First-principles data

tetragonal AlCoIrTi (P4mm, #99), neutral vacant Co site, 32-atom host supercell
functional: r²SCAN
remark: doubtful: the cells may be in different spin or electronic states, so their differences needn't come from the stated change
density of states within about 0.4 eV of the Fermi level: 0.408 states/eV per atom
net spin moment of the cell: 5.433 μB

hexagonal Fr3OI(10-10) surface (P63/mmc, #194), 7.0-Å-thick slab
functional: r²SCAN
electron affinity: 1.37 eV

tetragonal SnIr2SrSb (P4/nmm, #129)
functional: optB86b-vdW
density of states within about 0.4 eV of the Fermi level: 0.598 states/eV per atom

monoclinic Al2Se5 (C2/m, #12), sheet, 4 layers thick
functional: TASK
remark: doubtful: the result may have an error that comes from the set-up or the analysis
electron effective mass: 0.34 m_e

tetragonal CuCsF3(100) surface (P4/mbm, #127), 6.4-Å-thick slab
functional: PBEsol+SOC
remark: doubtful
work function: 5.59 eV

monoclinic SnPb2CaTe2S2 (P2/m, #10)
functional: HSE06
remark: doubtful: the cell and its end members may not have kept one structure
energy of mixing from CaPb2SnTe4 and CaPb2SnS4 in the P2/m structure: 83.13 meV/atom

Hf2Ti3MoSi4 (Pm)
functional: PBEsol
volume: 15.6 Å³/atom

orthorhombic ordered InP0.2As0.2Sb0.6(010) surface (Imm2, #44), 8.9-Å-thick slab
functional: optPBE-vdW
electron affinity: 4.26 eV

orthorhombic Ni3Co4(110) surface (Immm, #71), 4.0-Å-thick slab
functional: r²SCAN
surface energy: 2.22 J/m2

tetragonal Sn6Ru4Ca(001) surface (I-42m, #121), 14.7-Å-thick slab
functional: LDA
density of states within about 0.2 eV of the Fermi level: 0.740 states/eV per atom

AuBa2Sb, (110) film, with a thickness of about 12 Å, orientation given in the ordered crystal's own axes
functional: MS0
ionization potential: 2.98 eV

MnPdO4, sheet
functional: HSEsol
electron affinity: 6.23 eV